Simulation summary

4H-SiC in P63mc, Cl on C's site next to Ti on Si's site, 4H polytype, charge +1, spin 1, on the quasi-cubic site of C and the quasi-cubic site of Si, about Cs symmetry, nucleus: Si with 4 C at 1.89 to 1.90 Å and 1 Si at 2.62 Å, 5.75 Å from the atom with the most spin, mean of 2 alike | DD-PBE0 on HSE06 geometries (remark: the ground state is unsure) | net spin within the atom's Voronoi cell 0.062 electrons